Simulation summary

Calculations on Au3In4 (space group C2/m) with TM yield a formation energy per atom of -0.16 eV atom⁻¹. Calculations on ordered Mg0.5Cd0.5Se0.25Te0.75 (space group Amm2, No. 38) with SOGGA yield a formation energy per atom of -0.59 eV atom⁻¹. With r²SCAN-L, we obtain for A15 Nb3Pt a formation energy per atom of -0.39 eV atom⁻¹. With r²SCAN+SOC, we obtain for Zr2PbC (space group P63/mmc) a formation energy per atom of -0.84 eV atom⁻¹. Calculations on CuInCl4 (space group C2/m) with r2SCAN meta-GGA (remark: doubtful: it includes the strain energy of another functional's geometry) yield a formation energy per atom of -1.06 eV atom⁻¹. With AM05, we obtain for YGaCl6 (space group Fm-3m, No. 225) a formation energy per atom of -1.53 eV atom⁻¹. Calculations on PtAs (space group P6_3/mmc, No. 194) with HSE06 hybrid DFT yield a formation energy per atom of -0.34 eV atom⁻¹. With AM05, we obtain for YAuTe2 (space group P-3m1, No. 164) a formation energy per atom of -0.76 eV atom⁻¹. With r2SCAN meta-GGA, we obtain for Al7P5As2 (space group R3m, No. 160) a formation energy per atom of -0.71 eV atom⁻¹. With DFT-LDA, we obtain for ZrPt3Ge2Si2 (space group Pm) (remark: doubtful: it includes the strain energy of another functional's geometry) a formation energy per atom of -0.49 eV atom⁻¹. Calculations on HfTiC (space group P4/nmm, No. 129) with SCAN+rVV10 yield a formation energy per atom of -0.40 eV atom⁻¹. Calculations on Cu7AgIn (space group Imm2, No. 44) with TM (remark: doubtful: it includes the strain energy of another functional's geometry) yield a formation energy per atom of 0.04 eV atom⁻¹. Calculations on Sr2CN2H2 (space group P-3m1, No. 164) with AM05 yield a formation energy per atom of -0.82 eV atom⁻¹. With MACE-MPA-0 (machine-learned potential), we obtain for CO2 (space group P4_2/mnm, No. 136) (P42/mnm starting geometry) (remark: doubtful: it includes the strain energy of another functional's geometry) a formation energy per atom of -1.47 eV atom⁻¹. Calculations on Li2Ba2AsBi (space group Amm2, No. 38) with HSE06 hybrid DFT yield a formation energy per atom of -1.05 eV atom⁻¹. With rSCAN, we obtain for TiAgF6 (space group Fm-3m, No. 225) (remark: doubtful: it includes the strain energy of another functional's geometry) a formation energy per atom of -2.73 eV atom⁻¹.